Calculated properties

[r2SCAN+D3(BJ)] Rh2CuAl [Fm-3m], (110) surface, 8.3 Å film: γ_surf = 2.55 J m⁻²
[DFT-r2SCAN] (110) TiNi2Al surface [Fm-3m, #225], 6.2 Å thin film: γ_surf = 1.97 J m⁻²